DFT results

* hexagonal close-packed osmium: GGA-PBE density of states N(E) averaged over approximately EF ± 0.2 eV 0.602 states/eV per atom, average vF 7.680 10⁵ m/s, ħω_p (directional average) 8.353 eV, ωp (basal plane) 7.869 eV, Drude plasma energy ħω_p along the c axis 9.246 eV, orientationally averaged ρλ figure of merit 5.592 10⁻¹⁶ Ω m²